Computed values

beta-SSn, (010) face, terminated by Sn over S by r²SCAN+rVV10 => E_surf 0.3 J m-2
Mg2SnS4 (space group Pnma), Sn on Mg's site, site 4a at 0 0 0 by HSE06 hybrid DFT (remark: further charges may be stable) => E(+1/+2) - E_VBM 1.51 eV, E_CBM - E(+1/+2) 1.73 eV, E(0/+1) - E_VBM 1.66 eV, E_CBM - E(0/+1) 1.58 eV
Gd2O11Ti4 (space group C2/c), (10-1) face, terminated by O over O and Gd by r2SCAN meta-GGA => E_surf 0.9 J m-2
MoS2 (space group P6_3/mmc), Zn_i migration, bulk 2H, neutral by r2SCAN meta-GGA => migration energy in the (0 0 1) plane 0.96 eV
B2Co9Si4 (space group I-42m), (110) face, terminated by 2 Co over Si by r2SCAN meta-GGA => work function 4.7 eV
monoclinic wolframite-type CuO4W, (110) face, terminated by O over O, from the bulk band edges by HSE06 hybrid DFT => electron affinity 5.8 eV
B4Hf3 (space group Immm), (001) face, terminated by Hf over B by r2SCAN meta-GGA => E_surf 2.1 J m-2
Ba2HoRuO6 (space group Fm-3m), neutral Ba vacancy, Ba-rich by r2SCAN meta-GGA => unrelaxed E_form 9.17 eV, net magnetic moment change without the 4f contribution 0.0 μB
CaGeO3 wollastonite, antisite Ge on the Ca sublattice (Ge_Ca), site 2i at 0.26 0.43 0.71 by HSE06 hybrid DFT (remark: further charges may be stable) => E(0/+2) - E_VBM 2.65 eV, E_CBM - E(0/+2) 2.84 eV
γ-N4Sn3, antisite N on the Sn sublattice (N_Sn), site 8a at 0.12 0.12 0.12 by DD-RSH-CAM (remark: further charges may be stable) => E(0/+1) - E_VBM 1.66 eV, E_CBM - E(0/+1) 0.00 eV
CaClFeO2 (space group C2/m), (10-1) face, terminated by Cl over FeO2, from the bulk band edges by r²SCAN+U => ionization potential (IP) 6.3 eV
GeO6Si2 (space group C2/c), Al substituting for Ge (Al_Ge) by HSE06 hybrid DFT (remark: further charges may be stable) => E(-1/0) - E_VBM 1.39 eV, E_CBM - E(-1/0) 5.24 eV
Ag2BeGeSe4 (space group I-4), Li on Be's site, in the growth that favours it most by r²SCAN with HSE06 band edges => formation energy in the 0 charge state with the Fermi level at the valence band maximum 0.95 eV, formation energy in the -1 charge state with the Fermi level at the valence band maximum 1.02 eV
Se3SiSn (space group P2_1/c), missing Si atom (v_Si), in the growth that favours it most by r²SCAN+rVV10 with HSE06 band edges (remark: further charges may be stable) => formation energy in the -4 charge state with the Fermi level at the valence band maximum 5.75 eV
NbS (space group P-6m2), dilute Ca solute on Nb's site by r2SCAN meta-GGA (remark: with a chemical potential of -0.09 eV for the replaced atom) => solution energy E_sol (elemental solute reference) -1.19 eV
AlGeP (space group P3m1), (11-20) face, terminated by AlGeP over AlGeP, from the bulk band edges by HSE06 hybrid DFT => ionization potential (IP) 5.1 eV